First-principles data

At the r²SCAN+rVV10 level, MgZnS2 (Pmn21) shows a crystallographic density Dx of 3.06 g/cc, a decomposition energy (negative if stable) of 42 meV per atom and a crystal binding energy relative to isolated atoms of 3.71 eV atom⁻¹.

According to HSEsol, tetragonal AgIn₃Sb₂Te₂ (No. 115) has a calculated band gap Eg of 0.44 eV.

At the DFT (r2SCAN) level, monoclinic Y₂ZrO₅ (No. 14) shows a crystallographic density Dx of 5.40 g/cc, a decomposition energy (negative if stable) of 53 meV per atom and a crystal binding energy relative to isolated atoms of 7.31 eV atom⁻¹.

According to DFT (r2SCAN), an A15 Nb₃Al(210) slab (No. 223) has a surface energy of 2.17 J/m^2.

According to vdW-DF3-opt2, orthorhombic ZrSb (No. 63) has a mean atomic volume of 23.4 Å³/atom.

At the r²SCAN+rVV10 level, a hexagonal Pd₃Pb₂Sb(112̄0) slab (No. 194) shows a work function φ of 4.51 eV.

According to DFT (r2SCAN), Ba3SeO6 (R-3) (gap: HSE06, wavelength: 198, thickness: 500) has a calculated Kane energy parameter of the lowest vertical band-to-band transition of 0.00 eV.

At the BSE on r²SCAN level, rock-salt KCl (Fm-3m) shows a linear dichroism in Cl K-edge XAS of 0.00 Mb and a redshift of the first chlorine K-edge peak from the conduction band onset by the Bethe-Salpeter equation of 0.4 eV.